DFT results

Q: What does WC give for HfSi [P63/mmc] (remark: doubtful)?
A: The DOS within ~0.2 eV of E_F is 0.291 states/eV per atom and the avg. Fermi velocity v_F is 4.900 10⁵ m/s.

Q: What does RPBE give for a nanosheet of Re2ZrO8?
A: The DOS within ~0.2 eV of E_F is 0.386 states/eV per atom.